Simulation summary

Al3NiAg2 (No. 123) was studied in mBEEF, where its D(E) averaged from about 0.2 eV below to about 0.2 eV above E_F equals 0.194 states/eV per atom.
IrCaGe3 (No. 107) was studied in r2SCAN+SOC, where its D(E) averaged from about 0.2 eV below to about 0.2 eV above E_F equals 0.342 states/eV per atom.